orthorhombic GeSi5 in Imm2, under an applied pressure of 2 GPa | TASK | calculated smallest direct gap 1.560 eV
K2CaSnS4 in P2/m | GW (G₀W₀@HSE06) | calculated smallest direct gap 2.250 eV